Calculated properties

Within PBEsol ΔSCF on r2SCAN+rVV10 geometries, a surface Si atom (bonded to 3 N, and to Cl of the adsorbate; 0.2 Å below the adsorbate-free surface's top heavy atom) beside reacted BCl3 (split into BCl2 (on N and Si) and Cl (on Si)) on bare β-Si₃N₄ (0001) surface (coverage = 0.67/nm2) (remark: its lab check passed, but had no case like this; the surface is metastable, as it has a lower form; other products may be lower) is found to have a Si 2p3/2 core-level binding energy (CLBE, from the surface's pre-adsorption vacuum level, aligned to one measured peak) of 107.87 eV and a Si 2p3/2 binding energy shift relative to the substrate peak of 1.15 eV. A surface Si atom (bonded to 3 O, and to O of the adsorbate; 1.4 Å below the adsorbate-free surface's top heavy atom) beside reacted atomic O (turned into HO2 (with OH from the slab, on Si)) on α-cristobalite SiO₂ (101) with silanol number αOH = 4.9 nm⁻² (single silanols) (coverage = 0.61/nm2) was studied in PBEsol ΔSCF on r2SCAN+rVV10 geometries (remark: its lab check passed, but had no case like this; other products may be lower), where its Si 2p3/2 core-level binding energy (CLBE, from the surface's pre-adsorption vacuum level, aligned to one measured peak) equals 108.42 eV and its Si 2p3/2 binding energy shift relative to the substrate peak equals 0.02 eV. Within r2SCAN ΔSCF on r2SCAN+rVV10 geometries, a surface Si atom (bonded to 4 Ni and Si, and to F of the adsorbate; 0.1 Å above the adsorbate-free surface's top heavy atom; one of 3 alike) beside reacted ClF3 (split into Cl (on Si) and 3 × F (on Si)) on clean NiSi(010) (Pnma setting, b the shortest axis) (coverage = 0.89/nm2) (remark: its lab check passed, but had no case like this; the thin slab distorts; the surface is metastable, as it has a lower form; other products may be lower) is found to have a Si 2p3/2 BE (vs. EF, one-point calibration to experiment) of 99.95 eV, a Si 2p3/2 binding energy shift relative to the substrate peak of 0.39 eV, an initial-state component of the Si 2p3/2 binding energy shift with respect to the substrate line of 0.10 eV and a final-state contribution to the Si 2p3/2 core-level shift relative to the substrate peak of 0.29 eV. Within r2SCAN ΔSCF on r2SCAN+rVV10 geometries, a surface Si atom (bonded to 3 Si, and to N of the adsorbate; 1.2 Å below the adsorbate-free surface's top heavy atom) beside reacted NF3 (split into FN (on Si) and 2 × F (on Si)) on Si(100)-(2×1), with one H on each dimer atom (coverage 0.85 per nm²) (remark: other products may be lower) is found to have a Si 2p3/2 core-level binding energy (CLBE, from the surface's pre-adsorption vacuum level, aligned to one measured peak) of 104.58 eV, a Si 2p3/2 binding energy shift relative to the substrate peak of 0.73 eV, an initial-state component of the Si 2p3/2 binding energy shift with respect to the substrate line of 0.46 eV and a final-state contribution to the Si 2p3/2 core-level shift relative to the substrate peak of 0.27 eV. A Si atom (in CH3Si; bonded to C, and to 2 Ru and Al of the surface) of reacted SiMeCl3 (split into CH3Si (on Al and Ru) and 3 × Cl (on Al and Ru)) on clean RuAl(110) slab (coverage = 1.00/nm2) was studied in RPBE ΔSCF on r2SCAN+rVV10 geometries (remark: its lab check passed, but had no case like this; other products may be lower), where its Si 2p3/2 BE (vs. EF, one-point calibration to experiment) equals 99.47 eV. A surface Si atom (bonded to 3 Co and 3 Si, and to Ga of the adsorbate; level with the adsorbate-free surface's top heavy atom) beside reacted GaEt3 (split into C4H10Ga (on Co and Si) and C2H5 (on Si)) on adsorbate-free CoSi₂(111) cut to expose an intact Si-Co-Si sandwich layer (coverage = 0.91/nm2) was studied in RPBE ΔSCF on r2SCAN+rVV10 geometries (remark: its lab check passed, but had no case like this; other products may be lower), where its Si 2p3/2 BE (vs. EF, one-point calibration to experiment) equals 98.76 eV and its Si 2p3/2 binding energy shift relative to the substrate peak equals -0.73 eV. Within PBEsol ΔSCF on r2SCAN+rVV10 geometries, a Si atom (in H4NSi3; bonded to 2 H and N, and to Ru of the surface) of reacted trisilylamine (split into H4NSi3 (on O and Ru) and 5 × H (on Ru)) on Ru(0001), with a quarter layer of O in hcp hollows (2×2) (coverage 0.99 per nm²) (remark: its lab check passed, but had no case like this; other products may be lower) is found to have a Si 2p3/2 BE (vs. EF, one-point calibration to experiment) of 99.70 eV. A Si atom (in Cl3Si; bonded to 3 Cl, and to O of the surface) of reacted SiCl4 (split into Cl3Si (on O) and Cl (on Ga)) on InGaZnO₄ (amorphous, 6.9 surface OH per nm²) (coverage = 0.86/nm2) was studied in r2SCAN ΔSCF on r2SCAN+rVV10 geometries (remark: its lab check passed, but had no case like this; one small patch, and a learned potential made the glass; the surface is metastable, as it has a lower form; other products may be lower), where its Si 2p3/2 core-level binding energy (CLBE, from the surface's pre-adsorption vacuum level, aligned to one measured peak) equals 108.35 eV. Within r2SCAN ΔSCF on r2SCAN+rVV10 geometries, a Si atom (bonded to 2 N and 2 C) of intact adsorbed SiMe2(NMe2)2 on clean (1̄11) face of ZrO₂ in the monoclinic phase (coverage = 0.75/nm2) (remark: its lab check passed, but had no case like this) is found to have a Si 2p3/2 core-level binding energy (CLBE, from the surface's pre-adsorption vacuum level, aligned to one measured peak) of 106.76 eV. A Si atom (in C3H10NSi; bonded to N and 3 C) of reacted SiMe3(NHSiMe3) (split into C3H10NSi (on Ta) and C3H9Si (on Ta)) on bare cubic TaN(100), distorted (coverage 0.65 per nm²) was studied in RPBE ΔSCF on r2SCAN+rVV10 geometries (remark: its lab check passed, but had no case like this; the thin slab distorts; the surface is metastable, as it has a lower form; the slab is probably too thin, so it may be 0.4 eV off; other products may be lower), where its Si 2p3/2 BE (vs. EF, one-point calibration to experiment) equals 101.09 eV. A surface Si atom (bonded to Si and 4 Ti, and to Al of the adsorbate; 0.2 Å below the adsorbate-free surface's top heavy atom) beside reacted AlMe2Cl (inserted into a surface bond) on clean (001)-oriented C54 TiSi₂ surface (coverage = 0.64/nm2) was studied in RPBE ΔSCF on r2SCAN+rVV10 geometries (remark: its lab check passed, but had no case like this; the thin slab distorts; the surface is metastable, as it has a lower form; other products may be lower), where its Si 2p3/2 BE (vs. EF, one-point calibration to experiment) equals 98.93 eV and its Si 2p3/2 binding energy shift relative to the substrate peak equals -0.15 eV. A Si atom (in H6NSi3; bonded to 2 H and N, and to Mo of the surface) of reacted trisilylamine (split into H6NSi3 (on Mo and O) and 3 × H (on Mo)) on Mo(110), with half a layer of O in threefold hollows (2×1) (coverage 0.89 per nm²) was studied in r2SCAN ΔSCF on r2SCAN+rVV10 geometries (remark: its lab check passed, but had no case like this; other products may be lower), where its Si 2p3/2 BE (vs. EF, one-point calibration to experiment) equals 99.88 eV. Within r2SCAN ΔSCF on r2SCAN+rVV10 geometries, a Si atom (bonded to H and N, and to 2 Ni of the surface) of intact adsorbed SiH3(NiPr2) on clean NiAl(110) slab (coverage = 1.08/nm2) (remark: its lab check passed, but had no case like this; partly dissociated, with a bond stretched by over 18%) is found to have a Si 2p3/2 BE (vs. EF, one-point calibration to experiment) of 100.44 eV. A Si atom (bonded to 2 N and 2 C) of intact adsorbed SiMe2(NMe2)2 on bare Cu(111) (coverage 1.14 per nm²) was studied in r2SCAN ΔSCF on r2SCAN+rVV10 geometries (remark: its lab check passed, but had no case like this; the hole is probably overscreened in this small cell), where its Si 2p3/2 BE (vs. EF, one-point calibration to experiment) equals 101.83 eV. Within PBEsol ΔSCF on r2SCAN+rVV10 geometries, a Si atom (bonded to 2 N and 2 C) of intact adsorbed SiMe2(NMe2)2 on bare Co(0001) (coverage 1.19 per nm²) (remark: its lab check passed, but had no case like this; the hole is probably overscreened in this small cell) is found to have a Si 2p3/2 BE (vs. EF, one-point calibration to experiment) of 101.69 eV. Within HSE06 ΔSCF on r2SCAN+rVV10 geometries, a surface Si atom (bonded to H, Si and Ge, and to Cl of the adsorbate; level with the adsorbate-free surface's top heavy atom) beside reacted GeCl4 (split into Cl3Ge (on Ge) and Cl (on Si)) on (100)-oriented Si₀.₅Ge₀.₅ in the 2×1 dimer reconstruction with one chemisorbed H at every dimer atom (coverage = 0.82/nm2) (remark: its lab check passed, but had no case like this; one random arrangement of the alloy; other products may be lower) is found to have a Si 2p3/2 core-level binding energy (CLBE, from the surface's pre-adsorption vacuum level, aligned to one measured peak) of 105.05 eV and a Si 2p3/2 binding energy shift relative to the substrate peak of 1.05 eV. A Si atom (in a molecule with no bond to the surface; bonded to 3 C and Cl) of intact adsorbed SiMe3Cl on Al₂O₃ (amorphous, 7.2 surface OH per nm²) (coverage = 0.90/nm2) was studied in HSE06 ΔSCF on r2SCAN+rVV10 geometries (remark: its lab check passed, but had no case like this; one small patch, and a learned potential made the glass; the surface is metastable, as it has a lower form; at best metastable, as a reacted form is lower), where its Si 2p3/2 core-level binding energy (CLBE, from the surface's pre-adsorption vacuum level, aligned to one measured peak) equals 106.16 eV. A Si atom (in C4H12NSi; bonded to N and 2 C, and to Ti of the surface) of the adsorbed product of the step SiMe2(NMe2)2 → SiMe2(NMe2)* + NMe2* on clean TiN(100) slab (coverage = 0.86/nm2) was studied in RPBE ΔSCF on r2SCAN+rVV10 geometries (remark: its lab check passed, but had no case like this; the product may have lower forms; the hole is probably overscreened in this small cell), where its Si 2p3/2 BE (vs. EF, one-point calibration to experiment) equals 100.05 eV.